Calculated properties

Boltzmann transport at a constant relaxation time (r²SCAN's bands fitted to HSE06's, with spin-orbit coupling) gives Hg2SeS in #122 (temperature: 300, bands: hse06, doping: 20) a Seebeck coefficient at room temperature and a hole concentration of 10²⁰ cm⁻³ in the constant relaxation time approximation of 129 uV/K, a p-type conductivity mass at room temperature and a doping level of 10²⁰ cm⁻³ of 0.62 m₀, a p-type Fermi surface complexity factor N_v*K* at 10²⁰ cm⁻³ and 300 K of 2.3, a maximum p-type power factor at room temperature (τ = 10 fs) of 8.1 μW/(cm K²), a (S²σ)_max for hole doping along the highest-PF axis (CRTA, τ = 10 fs, T = 300 K) of 8.2 μW/(cm K²) and a p-type PF_best/PF_worst at room temperature and the optimal doping for the best axis of 1.0.